Computed values

Crystal  Space group  Case  Method  Result
HfMoGe  #62  -  r2SCAN meta-GGA  mass per unit volume 11.25 g/cm3; formation energy ΔEcp relative to the most competing phases -41 meV/atom; cohesive energy 5.88 eV/atom; electronic DOS g(EF) 0.36 per eV per atom
InAl2N3  Cmc21  -  r2SCAN meta-GGA  bulk modulus K 186 GPa
Ba2Pd2Sn  #71  (112) slab  r2SCAN+rVV10  work function φ 2.90 eV
Sc4Mg3Zn  #123  (104) slab  r2SCAN meta-GGA  γ_surf 1.13 J/m^2